DFT results

[PBEsol] CuLa2Mg4Pt (space group #38): a = 8.186 Å, b = 4.333 Å, c = 10.25 Å, mass density = 5.791 g cm⁻³, nearest-neighbor distance averaged over all atoms = 2.819 Å, average distance between La and its 13 nearest neighbours = 3.339 Å
[r²SCAN] AlGaN2 (space group #8), silicon substituting for gallium (Si_Ga) (site 1 of 2), 12.5% Si: a = 11.53 Å, b = 3.152 Å, c = 5.427 Å, average distance from the impurity site to the 4 nearest atoms = 1.783 Å, relative change in volume per atom = -0.164 %
[r²SCAN] tetragonal YC2 (space group I4/mmm), Ge substituting for C, 1 in 16: a = 3.688 Å, c = 6.350 Å, mean nearest-neighbor distance d_NN of the dopant site = 1.805 Å, relative change in volume per atom = 3.389 %
[r²SCAN] C3Ti3V (space group #63): a = 8.277 Å, b = 8.652 Å, c = 4.354 Å, mass density = 4.912 g cm⁻³, nearest-neighbor distance averaged over all atoms = 2.022 Å, min. internuclear distance = 1.953 Å
[HSE06] N3NbSr2 (space group #15), silicon substituting for nitrogen (Si_N) (site 3 of 4), 1 in 12: a = 6.116 Å, b = 11.39 Å, c = 12.83 Å, mean nearest-neighbor distance d_NN of the dopant site = 2.468 Å, relative change in volume per atom = 5.294 %
[r²SCAN+D3(BJ)] S8Ta2VW (space group #44): a = 3.247 Å, b = 24.36 Å, c = 5.639 Å
[PBEsol] Cs2F6FeRb (space group #225): a = 9.184 Å
[r²SCAN] Al3HfMn8 (space group #156) (remark: doubtful): a = 4.963 Å, c = 7.841 Å